RPBE run on scandium trialuminide (Al3Sc) (No. 221), L12 structure, uniaxial-strain loading normal to (110) (transverse strains zero) (remark: past the first instability in r2SCAN) finished: true stress at 42% elongation = 13.3 GPa
r²SCAN run on cobalt monosilicide (CoSi) (No. 198), B20 structure, tensile strain along [100] with all other stress components zero finished: true stress at 1% elongation = 3.13 GPa, true stress at 2.5% elongation = 7.42 GPa, true stress at 5% elongation = 13.0 GPa, true stress at 7.5% elongation = 17.1 GPa, true stress at 10% elongation = 19.7 GPa, true stress at 12.5% elongation = 21.5 GPa
GGA-PBEsol run on titanium nitride (TiN) (No. 225), ordered alloy with zirconium at a site fraction x = 1/8 on the titanium sublattice, neutral Ti7ZrN8 cell of symmetry Fm-3m, in tension along [100], other stresses relaxed finished: true stress at 1% elongation = 5.43 GPa, true stress at 2.5% elongation = 12.5 GPa, true stress at 5% elongation = 21.9 GPa, true stress at 7.5% elongation = 28.6 GPa, true stress at 10% elongation = 32.5 GPa, true stress at 12.5% elongation = 34.1 GPa
RPBE run on VAl3 (I4/mmm), D022 structure, in tension along [110], other stresses relaxed finished: true stress at 1% elongation = 2.59 GPa, true stress at 2.5% elongation = 6.06 GPa, true stress at 5% elongation = 10.8 GPa, true stress at 7.5% elongation = 14.6 GPa, true stress at 10% elongation = 17.4 GPa, true stress at 12.5% elongation = 19.5 GPa
r²SCAN run on NbAl3 (I4/mmm), D022 structure, in tension along [111], other stresses relaxed finished: true stress at 1% elongation = 2.67 GPa, true stress at 2.5% elongation = 6.33 GPa, true stress at 5% elongation = 11.6 GPa, true stress at 7.5% elongation = 16.0 GPa, true stress at 10% elongation = 19.4 GPa, true stress at 12.5% elongation = 21.7 GPa
r²SCAN run on rhenium (Re) (No. 194), tensile loading in the [10-10] direction, uniaxial stress state (remark: in r2SCAN the structure is unstable, or nearly so, even before it's strained) finished: true stress at 15% elongation = 41.4 GPa, true stress at 17.5% elongation = 44.7 GPa, true stress at 20% elongation = 46.8 GPa, true stress at 22.5% elongation = 47.7 GPa, true stress at 25% elongation = 47.9 GPa, true stress at 27.5% elongation = 46.4 GPa
r²SCAN run on vanadium disilicide (VSi2) (No. 180), C40 phase, under uniaxial tensile stress along [0001] (remark: run without spin, though a magnetic state lies lower at the highest stress) finished: true stress at 1% elongation = 4.22 GPa, true stress at 2.5% elongation = 9.97 GPa, true stress at 5% elongation = 18.1 GPa, true stress at 7.5% elongation = 24.5 GPa, true stress at 10% elongation = 29.6 GPa, true stress at 12.5% elongation = 33.4 GPa
r²SCAN run on rhodium (Rh) (No. 225), stretched along [111] with all other stress components relaxed to a constant 4 GPa hydrostatic pressure, stress and strain in excess of their hydrostatic values (remark: run without spin, though a magnetic state lies lower at the highest stress) finished: true stress at 1% elongation = 4.94 GPa, true stress at 2.5% elongation = 11.7 GPa, true stress at 5% elongation = 21.3 GPa, true stress at 7.5% elongation = 28.7 GPa
GGA-PBEsol run on cobalt aluminide (CoAl) (No. 221), tensile loading in the [110] direction, uniaxial stress state (remark: past the first instability in r2SCAN) finished: true stress at 27.5% elongation = 37.9 GPa, true stress at 30% elongation = 37.4 GPa, true stress at 32.5% elongation = 36.6 GPa
RPBE run on ZnTe (F-43m), in tension along [100], other stresses relaxed finished: true stress at 15% elongation = 6.37 GPa, true stress at 17.5% elongation = 7.39 GPa, true stress at 20% elongation = 8.37 GPa, true stress at 22.5% elongation = 9.28 GPa, true stress at 25% elongation = 10.1 GPa, true stress at 27.5% elongation = 10.8 GPa
GGA-PBEsol run on magnesium fluoride (MgF2) (No. 136), rutile-type structure, uniaxial tension along [100], other stresses relaxed finished: true stress at 15% elongation = 11.5 GPa, true stress at 17.5% elongation = 12.8 GPa, true stress at 20% elongation = 13.9 GPa, true stress at 22.5% elongation = 14.7 GPa, true stress at 25% elongation = 15.1 GPa, true stress at 27.5% elongation = 15.0 GPa
GGA-PBEsol run on WC (P-6m2), WC-type structure, under a constant hydrostatic pressure of 8 GPa, in tension along [0001], other stresses relaxed, stress and strain counted from the hydrostatic state finished: true stress at 1% elongation = 9.35 GPa, true stress at 2.5% elongation = 22.5 GPa, true stress at 5% elongation = 42.2 GPa, true stress at 7.5% elongation = 59.1 GPa, true stress at 10% elongation = 73.5 GPa, true stress at 12.5% elongation = 86.1 GPa
RPBE run on strontium fluoride (SrF2) (No. 225), fluorite lattice, pulled along [110], free to deform laterally and in shear finished: true stress at 1% elongation = 0.65 GPa, true stress at 2.5% elongation = 1.57 GPa, true stress at 5% elongation = 2.95 GPa, true stress at 7.5% elongation = 4.10 GPa, true stress at 10% elongation = 5.04 GPa, true stress at 12.5% elongation = 5.80 GPa
RPBE run on niobium nitride (NbN) (No. 225), stretched along [100] with all other stress components relaxed to a constant 8 GPa hydrostatic pressure, stress and strain in excess of their hydrostatic values (remark: in r2SCAN the structure is unstable, or nearly so, even before it's strained) finished: true stress at 15% elongation = 30.7 GPa, true stress at 17.5% elongation = 30.2 GPa
r²SCAN run on niobium disilicide (NbSi2) (No. 180), C40 phase, under uniaxial tensile stress along [2-1-10] finished: true stress at 1% elongation = 3.32 GPa, true stress at 2.5% elongation = 7.89 GPa, true stress at 5% elongation = 14.5 GPa, true stress at 7.5% elongation = 19.7 GPa, true stress at 10% elongation = 23.7 GPa, true stress at 12.5% elongation = 26.5 GPa
RPBE run on potassium tantalate (KTaO3) (No. 221), cubic perovskite, uniaxial tensile stress along [110], all other stress components zero (remark: past the first instability in r2SCAN) finished: true stress at 15% elongation = 33.3 GPa, true stress at 17.5% elongation = 37.3 GPa, true stress at 20% elongation = 40.8 GPa, true stress at 22.5% elongation = 43.7 GPa, true stress at 25% elongation = 46.2 GPa, true stress at 27.5% elongation = 48.1 GPa